r2SCAN gives a (100)-oriented surface of ZrFeSi (space group Pnma) a surface energy per unit area of 2.6 J m⁻².